DFT results

- C15 CaPd2 in Fd-3m: DFT (LDA) N(E) within ~0.2 eV of E<sub>F</sub> 0.579 states/eV per atom
- TaPt<sub>2</sub>Pd in Pmmn, No. 59, -0.8% biaxial strain in the (001) plane: DFT (PBEsol) N(E) within ~0.2 eV of E<sub>F</sub> 0.418 states/eV per atom, strain-induced change in total energy 3.002 meV atom⁻¹, mean in-plane stress (negative in compression) -3.949 GPa
- V3B4 in Immm, +1.5% uniaxial strain along [001]: optB88-vdW N(E) within ~0.2 eV of E<sub>F</sub> 0.426 states/eV per atom
- Sc6GeC in P2/m: DFT (r2SCAN) (remark: doubtful: the average over energy may be far from the value at the Fermi level itself, and can even change the other way) N(E) within ~0.2 eV of E<sub>F</sub> 1.121 states/eV per atom
- CNb<sub>2</sub> in P-3m1, No. 164: DFT (PBEsol) N(E) within ~0.2 eV of E<sub>F</sub> 0.491 states/eV per atom, mean magnitude of the group velocity on the Fermi surface 3.038 10⁵ m/s
- HfZrCuAgSn<sub>4</sub> in Pmm2, No. 25: DFT (r2SCAN) N(E) within ~0.2 eV of E<sub>F</sub> 0.462 states/eV per atom
- Cr4CoRh in F-43m: AM05 N(E) within ~0.2 eV of E<sub>F</sub> 0.869 states/eV per atom
- PdNiGe<sub>2</sub> in P4mm, No. 99: hybrid DFT (HSE06) N(E) within ~0.2 eV of E<sub>F</sub> 0.218 states/eV per atom, mean magnitude of the group velocity on the Fermi surface 8.778 10⁵ m/s
- Mn<sub>2</sub>CoPd in P4/mmm, No. 123: DFT (PBEsol) N(E) within ~0.2 eV of E<sub>F</sub> 0.619 states/eV per atom, degree of spin polarisation around E<sub>F</sub> 58.20 %, maximum spin magnetic moment on a single atom 3.431 μB
- SrCrS<sub>2</sub> in P4/nmm, No. 129: DFT (LDA) N(E) within ~0.2 eV of E<sub>F</sub> 0.448 states/eV per atom, degree of spin polarisation around E<sub>F</sub> -13.80 %, maximum spin magnetic moment on a single atom 2.641 μB
- NbV<sub>3</sub>CN<sub>3</sub> in P3m1, No. 156, on the lattice of NbMo3CN3: OFR2 (remark: doubtful: the cells may be in different spin or electronic states, so their differences needn't come from the stated change) N(E) within ~0.2 eV of E<sub>F</sub> 0.707 states/eV per atom
- Ba2In5Al3 in P-4m2, -1.5% biaxial strain in the (001) plane: DFT (PBEsol) (remark: doubtful) N(E) within ~0.2 eV of E<sub>F</sub> 0.259 states/eV per atom
- Zr2PbB in R-3m, on the lattice of Zr2GaB: hybrid DFT (HSE06) N(E) within ~0.2 eV of E<sub>F</sub> 0.265 states/eV per atom
- Cs<sub>2</sub>KVCl<sub>6</sub> in Fm-3m, No. 225: MS2 (remark: doubtful: the average over energy may be far from the value at the Fermi level itself, and can even change the other way) N(E) within ~0.2 eV of E<sub>F</sub> 0.797 states/eV per atom
- PdO<sub>2</sub>F in C222<sub>1</sub>, No. 20: optB86b-vdW N(E) within ~0.2 eV of E<sub>F</sub> 0.486 states/eV per atom
- Nb3Ir3Ge2Si in P-62m: mBEEF N(E) within ~0.2 eV of E<sub>F</sub> 0.826 states/eV per atom
- BaYCo<sub>4</sub>P<sub>4</sub> in P4/mmm, No. 123, at 3 GPa: DFT (r2SCAN) N(E) within ~0.2 eV of E<sub>F</sub> 0.707 states/eV per atom, G<sub>VRH</sub> 79.95 GPa, E<sub>Hill</sub> 199.7 GPa, C11 268.3 GPa, C12 73.85 GPa, C13 88.62 GPa
- UFeGa in P-62m, +0.8% uniaxial strain along [0001]: DFT (PBEsol) N(E) within ~0.2 eV of E<sub>F</sub> 1.664 states/eV per atom, degree of spin polarisation around E<sub>F</sub> 27.90 %, maximum spin magnetic moment on a single atom 0.658 μB, strain-induced change in total energy 0.602 meV atom⁻¹, applied uniaxial stress (σ > 0 for tension) 1.075 GPa
- AgSnAs in R-3m: SCAN N(E) within ~0.2 eV of E<sub>F</sub> 0.278 states/eV per atom
- FePdB<sub>2</sub> in Imma, No. 74, on the lattice of FeNiB2: r2SCAN+rVV10 N(E) within ~0.2 eV of E<sub>F</sub> 0.300 states/eV per atom, degree of spin polarisation around E<sub>F</sub> -40.79 %, maximum spin magnetic moment on a single atom 1.072 μB
- ScTi<sub>2</sub>N<sub>3</sub> in P-3m1, No. 164, on the lattice of ScHf2N3: DFT (LDA) N(E) within ~0.2 eV of E<sub>F</sub> 0.383 states/eV per atom
- copper aluminum selenide (CuAlSe<sub>2</sub>) in Pmn2<sub>1</sub>, No. 31: WC N(E) within ~0.2 eV of E<sub>F</sub> 0.022 states/eV per atom
- Sr<sub>2</sub>TiIrO<sub>6</sub> in C2/m, No. 12: BEEF-vdW N(E) within ~0.2 eV of E<sub>F</sub> 0.458 states/eV per atom
- Sc<sub>2</sub>InTe in R-3m, No. 166: hybrid DFT (HSE06) N(E) within ~0.2 eV of E<sub>F</sub> 0.384 states/eV per atom, mean magnitude of the group velocity on the Fermi surface 5.381 10⁵ m/s, G<sub>VRH</sub> 29.49 GPa, E<sub>Hill</sub> 76.86 GPa, C11 96.97 GPa, C12 33.06 GPa
- Ni2Cu2Al3 in I4mm, +2.4% biaxial strain in the (001) plane: rev-vdW-DF2 N(E) within ~0.2 eV of E<sub>F</sub> 0.333 states/eV per atom
- La<sub>2</sub>AlSi in Amm2, No. 38, -1.5% biaxial strain in the (010) plane: DFT (PBEsol) N(E) within ~0.2 eV of E<sub>F</sub> 0.726 states/eV per atom, strain-induced change in total energy 3.853 meV atom⁻¹, mean in-plane stress (negative in compression) -1.589 GPa
- V<sub>2</sub>Al in I4/mmm, No. 139: DFT (r2SCAN) N(E) within ~0.2 eV of E<sub>F</sub> 0.831 states/eV per atom, mean magnitude of the group velocity on the Fermi surface 3.020 10⁵ m/s, G<sub>VRH</sub> 98.03 GPa, E<sub>Hill</sub> 244.4 GPa, C11 254.2 GPa, C12 141.2 GPa
- Li<sub>2</sub>LaSi<sub>2</sub> in P4/mmm, No. 123: TASK N(E) within ~0.2 eV of E<sub>F</sub> 0.402 states/eV per atom
- NbO2 in I41/amd, +3% biaxial strain in the (001) plane, other dimensions held: DFT (LDA) N(E) within ~0.2 eV of E<sub>F</sub> 0.333 states/eV per atom
- iron(III) oxychloride (FeOCl), 2D form: DFT (LDA) (remark: not the ground state) N(E) within ~0.2 eV of E<sub>F</sub> 1.399 states/eV per atom, degree of spin polarisation around E<sub>F</sub> -38.27 %, maximum spin magnetic moment on a single atom 3.399 μB
- Mo<sub>3</sub>Co<sub>3</sub>Pt<sub>2</sub> in Pmm2, No. 25: AM05 N(E) within ~0.2 eV of E<sub>F</sub> 1.050 states/eV per atom, degree of spin polarisation around E<sub>F</sub> -34.06 %, maximum spin magnetic moment on a single atom 1.652 μB
- ZrNb3Os in R3m: DFT (LDA) N(E) within ~0.2 eV of E<sub>F</sub> 0.895 states/eV per atom